Calculated properties

r2SCAN predicts that the [010](302) symmetrical tilt boundary in rutile-type TiO2 (remark: may depend on the cell's size; a lower structure may exist; the boundary is a wide layer) has a d_min(O-O) of 2.41 Å, a minimum interatomic distance between O and Ti of 1.76 Å and a d_min(Ti-Ti) of 2.88 Å.
r2SCAN predicts that an O atom (bonded to 1 Ga and 2 Zn; to 1 Ga and 3 Zn without the defect; 3.16 Å from the defect) at interstitial H (charge -1; as a hydroxyl; nearest metals Ga at 2.3 Å, Zn at 2.3 Å, Zn at 2.4 Å, Zn at 2.6 Å and Zn at 2.7 Å) in amorphous Ga-Zn-O with Ga:Zn = 1:2 (remark: such values missed their lab check; a learned potential made the glass; metals trap two of the electrons, and in HSE06 such forms are almost never as stable as charge +1; includes a lasting rearrangement of the glass) has a ¹⁷O QCC (C_Q) of 5.37 MHz and an EFG asymmetry parameter η of 0.54.
ωB97M-V//r2SCAN+rVV10 with a CCSD(T) cluster correction gives the reaction O-SiH(NMe2)2* → O-SiH(NMeCH2)* + HNMe2 (hydrogen transfer between ligands; following O-H* + SiH(NMe2)3 → O-SiH(NMe2)2* + HNMe2; the grafted Si is bonded to one O of the surface) on amorphous SiO2 with 4.1 OH per nm² (1.45 nm² cell) (remark: not checked against measurements; one patch of a glass that a learned potential made; other bonds change too) a reaction energy with products at infinite separation of 2.97 eV, an energy change of reaction up to the adsorbed products of 1.52 eV and an energy needed to release the adsorbed product into the gas phase of 1.44 eV.
HSE06 gives a zirconium-on-hafnium substitution next to the hydrogen interstitial in monoclinic HfO2 (#14) (spin state with total moment 1 μB for defect charge 0 and 0 μB for defect charge -1, metastable form of the defect at charge -1) (remark: one charge is never the lowest (negative U); a lower electronic state was found; such values missed their lab check) a reorganisation energy λ for q = 0, starting at the q = -1 equilibrium geometry of 0.80 eV, a Huang–Rhys S of the final charge state 0 after a vertical transition at the geometry of charge state -1 of 21, an accepting-mode phonon energy ħΩ for charge state 0, along the 0/-1 configuration coordinate of 30 meV, a reorganisation energy λ for q = -1, starting at the q = 0 equilibrium geometry of 0.63 eV, a Huang–Rhys S of the final charge state -1 after a vertical transition at the geometry of charge state 0 of 15 and an accepting-mode phonon energy ħΩ for charge state -1, along the 0/-1 configuration coordinate of 30 meV.
ωB97M-V//PBE0-D3(BJ) predicts that the gas-phase reaction CH2F2 → CHF2 + H (remark: not checked against measurements) has an enthalpy change for the reaction at 298 K of 422.7 kJ/mol.
PBEsol on rescaled r2SCAN geometries predicts that a free-standing 0.46 nm thick (111) film of W (#229) (thickness of 5 atomic planes) has a g(E_F), electronic density of states per atom at the Fermi level of 0.622 states/(eV atom).
HSE06 predicts that a ruthenium-on-boron substitution in c-BN has a ZPL energy for hole capture by the 0 charge state of 3.29 eV, a reorganisation energy λ for hole capture by a centre of charge 0 of 0.60 eV, an avg. phonon energy (h⁺ capture at q = 0) of 116 meV, a lower limit of the Huang-Rhys parameter for hole capture at q = 0 of 5.2, a classical barrier for nonradiative hole capture in charge state 0 of 3.02 eV and an emission maximum assuming radiative hole capture by a center of charge 0 of 2.69 eV.
LAK on r2SCAN geometries predicts that an In atom (bonded to 7 O; 3.90 Å from the defect) at an O vacancy (charge 0; the missing O was bonded to 1 In and 3 Zn; nearest metals In at 1.5 Å, Zn at 1.5 Å, Zn at 2.4 Å, Zn at 2.9 Å and In at 3.5 Å) in amorphous 5:1:6 indium-gallium-zinc oxide (remark: such values missed their lab check, which had only other elements; a learned potential made the glass; it may ionize in a larger cell) has an indium-115 quadrupolar coupling C_Q of 175 MHz.
rev-vdW-DF2//r2SCAN+rVV10 predicts that the reaction [C5H7O2]* + Mo(cht)(CO)3 → [C5H7O2]Mo(cht)(CO)2* + CO (Mo(cht)(CO)3 = tricarbonyl(cycloheptatriene)molybdenum) at a full inhibitor layer of acetylacetone (enol) (bound by Hacac + OH* → C5H7O2* + H2O; 3.6 per nm²) on amorphous Al2O3 with 7.2 OH per nm² (1.11 nm² cell) (remark: not checked against measurements; one patch of a glass that a learned potential made; the separated products may be too high; the slab has a lower form) has a reaction energy from the separated reactants to the separated products of 1.49 eV.
PBE0-D3(BJ)//ωB97X-D3(BJ) predicts that the gas-phase ion-pair formation e⁻ + ZrF4(PMe3) → ZrF4⁻ + PMe3⁺ + e⁻ (remark: not checked against measurements) has a thermochemical onset at 0 K of 7.90 eV.
r2SCAN predicts that a Ga atom (neighbours O at 1.85, 1.89, 1.92 and 2.24 Å; H at 1.65 Å; nearest metal Ga at 2.88 Å; 1.65 Å from the defect) at an O vacancy holding one H (charge 0; as H on metal; the missing O was bonded to 3 Ga; nearest metals Ga at 1.7 Å, Ga at 1.7 Å, Ga at 2.0 Å, Ga at 3.3 Å and Zn at 3.4 Å) in amorphous Ga-Zn-O with Ga:Zn = 2:1 (remark: a learned potential made the glass; this form is never the stable one in HSE06) has a spin-up minus spin-down s-electron count in the atomic PAW sphere of 0.023 electrons, a p-orbital spin population in the atom's PAW sphere of 0.026 electrons and a d-orbital spin population in the atom's PAW sphere of 0.006 electrons.
rev-vdW-DF2//r2SCAN+rVV10 gives the reaction Hf(NMe2)4 → Hf(NMe2)3* + NMe2* (Hf(NMe2)4 = tetrakis(dimethylamido)hafnium) at a full inhibitor layer of diethyl sulfide (bound by Et2S → C4H9S* + ½ H2; 2.7 per nm²) on bare (111) face of copper (slab cell with a surface area of 1.48 nm²) (remark: not checked against measurements; from a constrained structure, not a true saddle; the inhibitors move aside, over an unknown barrier) a transition-state level, with the zero of energy at the separated reactants of 0.79 eV and an activation energy from the adsorbed state of 1.43 eV.
r2SCAN+rVV10//rev-vdW-DF2 gives *CH2C(O)CHC(CH2)O → *CH2C(O)CHC(CH)O + *H over Co(0001) (remark: not checked against measurements; its magnetic state may differ from rev-vdW-DF2's) a Δ_rE for separately adsorbed species of 0.13 eV.
HSE06-D3(BJ)//r2SCAN+rVV10 predicts that the etch step (*Ge)(*Si)SiCl2 → the surface without it + SiCl2(g) (SiCl2 leaving; once the site has reacted with 1 Cl2) on Si0.5Ge0.5(100)-(2×1) with its dimer atoms each bearing one Cl (A = 1.22 nm² per surface cell) (remark: r2SCAN+rVV10 missed its lab check on desorption; includes the strain of a crowded layer; one random arrangement of the alloy) has an overall reaction energy to the desorbed products of 2.13 eV and an energy of the desorbed gaseous product relative to its adsorbed state of 0.40 eV.
LAK + Boltzmann transport with a constant relaxation time predicts that SrRh6As4 (#187) (relaxed using the r2SCAN functional) (remark: the same calculation in r2SCAN missed its lab check on Hall coefficients for a constant mean free path; a component's sign depends on the scattering that is assumed) has a 295 K ordinary Hall coeff. (low field, B along a, − for electrons, + for holes) of -1.75 ×10⁻¹⁰ m³/C, a 295 K low-field ordinary Hall coefficient (B along c, electrons negative, holes positive) of 0.764 ×10⁻¹⁰ m³/C and a 295 K ordinary Hall coeff. (low field, avg. over directions, − for electrons, + for holes) of -0.912 ×10⁻¹⁰ m³/C.
LAK on r2SCAN geometries gives a Ga atom (bonded to 5 O; 3.40 Å from the defect) at an O vacancy holding one H (charge +1; as H on metal; the missing O was bonded to 2 Ga and 1 Zn; nearest metals Ga at 1.9 Å, Ga at 2.0 Å, Ga at 3.2 Å, Ga at 3.3 Å and Zn at 3.5 Å) in amorphous Ga-Zn-O with Ga:Zn = 5:1 (remark: such values missed their lab check; a learned potential made the glass) a ⁷¹Ga NMR quadrupolar coupling parameter C_Q of 12.9 MHz.